Experiment gives SiO2 (amorphous) an electron affinity of 0.9 eV (298 K). When the (0001) surface of α-quartz silica in P3221, no. 154 (film thickness 5.4 Å) is calculated with PBEsol, the conduction band minimum below the vacuum level is 4.78 eV.

When Rh3AgCu4 in P3m1 is calculated with PET-OMat-S (machine-learned potential), the isotropic shear modulus μ (Hill approximation) is 63.50 GPa, the modulus of elasticity (Hill average) is 168.5 GPa, the elastic constant C11 is 277.5 GPa, the elastic constant C12 is 130.1 GPa, the elastic constant C13 is 99.05 GPa and the elastic constant C33 is 253.9 GPa.

We ran PBEsol on the (10-10) surface of AuCuIn2 in P-3m1, no. 164 (film thickness 3.6 Å) and found that its average nearest-neighbor distance ⟨dNN⟩ is 2.605 Å, its z_max − z_min of the slab's atomic positions is 1.917 Å and its shortest interatomic contact is 2.605 Å.

As measured, LaGaO3 (perovskite, Pnma) has a density of 7.208 g/cm³ (from unit-cell volume). When lanthanum gallate in Imma, no. 74 is calculated with PBEsol, the unit-cell parameter a is 5.466 Å, the b is 7.734 Å, the unit-cell parameter c is 5.531 Å, the crystal density is 7.290 g/cm3, the average nearest-neighbor distance ⟨dNN⟩ is 2.054 Å and the mean separation ⟨d⟩ between gallium and its 6 closest neighbors is 1.975 Å.

When In4Sb3P in P-43m, no. 215 is calculated with PET-OMAD-S (machine-learned potential), the longitudinal acoustic velocity (polycrystalline average) is 3.640 km/s, the polycrystalline shear wave velocity is 1.884 km/s and the Debye temperature from elastic wave velocities is 197.6 K.

When Ta4V in Fmmm, no. 69 is calculated with PBEsol, the average DOS within approximately ±0.2 eV of the Fermi level is 1.353 states/eV per atom.

We ran PBEsol on the (001) surface of C49 hafnium disilicide (film thickness 5.5 Å) and found that its average DOS within approximately ±0.2 eV of the Fermi level is 0.447 states/eV per atom.

We ran GFN1-xTB (tight binding) on a neutral native Pd interstitial in fcc palladium (27-atom supercell, elemental reference states) and found that its formation energy is 3.55 eV.